[HSE06] TaNb7C4 (Cm), close pair: density of states N(E) averaged over approximately EF ± 0.4 eV = 0.216 states/eV per atom